Calculated properties

According to r2SCAN+U+rVV10, MnNa2Cl4 in Cmmm, no. 65 has a net spin moment of 0.00 μ_B/atom. At the r²SCAN level, AlNi7Ca2P3 in I-4m2, no. 119 shows an ε1 at 633 nm of -4.7 and an imaginary part of the relative permittivity at 633 nm of 15.